We ran MS1 on Zn2GeSiAs4 [I-4, tetragonal] and found that its formation energy from the elements is -0.18 eV/atom.
We ran DFT (LDA) on AlHf4C2Se [P-6m2, hexagonal] (remark: doubtful: it includes the strain energy of another functional's geometry) and found that its formation energy from the elements is -1.00 eV/atom.